Calculated properties

DFT-PBEsol predicts that the Ta(Ti) defect in h-Al2Ti (1 in 12) has a density of states within about 0.4 eV of the Fermi level of 0.483 states/eV per atom.
DFT (LDA) gives Al2RhIrRu2Ti2 (I4mm, no. 107) a density of states within about 0.4 eV of the Fermi level of 0.311 states/eV per atom.
GFN1-xTB (tight binding) gives Mo2WTaS8 (Pmm2, no. 25) (remark: doubtful: it relaxed to a cell whose proportions differ from the given one's by over 8%) a density of states within about 0.4 eV of the Fermi level of 0.369 states/eV per atom.
DFT (r2SCAN) gives Sr (Im-3m) a density of states within about 0.4 eV of the Fermi level of 1.359 states/eV per atom, an elastic constant C11 of 10.46 GPa, an elastic constant C12 of 10.54 GPa and an elastic constant C44 of 10.56 GPa.
r2SCAN+SOC gives the Va(Ga) (q = 0) defect in B2 GaNi (Pm-3m, no. 221) (32-atom cell) a density of states within about 0.4 eV of the Fermi level of 0.468 states/eV per atom.
DFT (LDA) predicts that a neutral Se vacancy (site 2 of 3) in Sn4S4Se3Te (P3m1) (36-atom cell) has a density of states within about 0.4 eV of the Fermi level of 0.183 states/eV per atom.
DFT (r2SCAN) gives Ti5ZrN6 (C2/m, no. 12) a density of states within about 0.4 eV of the Fermi level of 0.394 states/eV per atom.
DFT-PBE gives the C(N) defect in Cu2NF (P-4m2, no. 115) (25% C) a density of states within about 0.4 eV of the Fermi level of 0.332 states/eV per atom.
DFT-PBE gives TaNbAl6 (Cmmm) (under -0.75% of biaxial strain in the (010) plane ({001} on the underlying tetragonal axes)) a density of states within about 0.4 eV of the Fermi level of 0.163 states/eV per atom.
DFT-PBEsol gives V6O7F5 (Amm2, no. 38) a density of states within about 0.4 eV of the Fermi level of 0.516 states/eV per atom, a spin polarisation near the Fermi level of 95.06 % and a largest spin moment on one atom of 1.563 μB.
DFT-PBE gives V2Ti3Zr3C4N4 (P2/m, no. 10) a density of states within about 0.4 eV of the Fermi level of 0.411 states/eV per atom and an energy of mixing from Ti3VC2N2 and Zr3VC2N2 in the R-3m structure of 47.08 meV/atom.
DFT-PBEsol gives Nb substituting for Hf in C15 HfZn2 (Fd-3m) (1 in 8) a density of states within about 0.4 eV of the Fermi level of 0.905 states/eV per atom.